DFT results

BaSrHgSb2 (Cmc21, #36) by r²SCAN+rVV10 → band-gap shift per unit pressure 14.2 meV/GPa, calculated bandgap volume deformation potential α_V -0.47 eV, calculated V(∂E_g^dir/∂V) -0.47 eV, inverse volume compressibility 32.7 GPa
KAgS2O7 (P-1) by DFT (r2SCAN) → average electron effective mass 0.65 m_0
Pd6InSn (P4/mmm, #123) by DFT (r2SCAN) → number of electrons in occupied 4d states per Pd atom 9.4, occupied Pd 4d band center relative to the Fermi level -2.54 eV, number of electrons in occupied 5s states per In atom 1.1, occupied In 5s band center relative to the Fermi level -5.86 eV, number of electrons in occupied 5p states per In atom 1.9, occupied In 5p band center relative to the Fermi level -3.59 eV
SrCaZnGa (Amm2, #38) by DFT (r2SCAN) → electric field gradient V_zz at Ga 8.35 ×10²¹ V/m², η of the EFG at Ga 0.63, magnitude of the Ga quadrupole coupling constant 34.5 MHz, highest zero-field quadrupole resonance frequency of the Ga nuclei 18.4 MHz
NiVSe4 (P2/m, #10) by r²SCAN+rVV10 → electric field gradient V_zz at Ni -1.93 ×10²¹ V/m², η of the EFG at Ni 0.52, magnitude of the Ni quadrupole coupling constant 7.56 MHz, highest zero-field quadrupole resonance frequency of the Ni nuclei 3.95 MHz, electric field gradient V_zz at V 3.96 ×10²¹ V/m², η of the EFG at V 0.39
Rb3Pa3TiS8 (R-3m, #166) by r²SCAN+rVV10 → mean atomic volume 28.0 Å³ per atom
TiTa5Ir2 (P-4m2, #115) by DFT (r2SCAN) → Im ε_inter at ħω = 3 eV 17, Im ε_inter at ħω = 5 eV 10
Zr5Ru4Au (P4/mmm) by DFT (r2SCAN) → R at λ = 450 nm 46 %, R at λ = 550 nm 50 %, R at λ = 633 nm 53 %, R at λ = 650 nm 53 %
Ba2CuO2Se (P4/mmm) by DFT (r2SCAN) → bulk elastic modulus 69 GPa
MoH2Br8 (C2/m) by r²SCAN+rVV10 → valence-band separation E_v1 − E_v2 0.00 eV
Cs2WCl2F4 (C2/m, #12) by r²SCAN+U+rVV10 → electric field gradient V_zz at Cs -6.23 ×10²¹ V/m², η of the EFG at Cs 0.52, magnitude of the Cs quadrupole coupling constant 0.517 MHz, highest zero-field quadrupole resonance frequency of the Cs nuclei 0.108 MHz, electric field gradient V_zz at W 10.4 ×10²¹ V/m², η of the EFG at W 0.65
Zr8C3O2 (C2/m) by DFT (r2SCAN) → stiffness matrix element C46 5.4 GPa
La2SiP (Cmcm) by r²SCAN+rVV10 → formation energy per atom -1.31 eV/atom
Tl2InPaSe4 (P2/m, #10) by r²SCAN+rVV10 → total magnetic moment per atom 0.00 μB per atom
BaCuV2O7 (Pnma) by r²SCAN+U → number of electrons in occupied 2p states per O atom 4.9, occupied O 2p band centre relative to the VBM -2.44 eV
BaMgAu2Ga2 (P-3m1, #164) by DFT (r2SCAN) → Im ε_inter at ħω = 0.5 eV 17, Im ε_inter at ħω = 0.75 eV 12, Im ε_inter at ħω = 1 eV 18, Im ε_inter at ħω = 1.25 eV 23, Im ε_inter at ħω = 1.5 eV 19, Im ε_inter at ħω = 2 eV 15